Calculated properties

Within a collision-limit estimate on PBE0-D3(BJ), the gas-phase reaction Cr(CO)5(CNMe) → Cr(CO)4(CNMe) + CO (CNMe: methyl isocyanide) (remark: not checked against measurements) is found to have an upper bound on log10(k∞/s⁻¹) at 200 °C of -1.4, an upper bound on log10(k∞/s⁻¹) at 300 °C of 2.1 and an upper bound on log10(k∞/s⁻¹) at 400 °C of 4.6.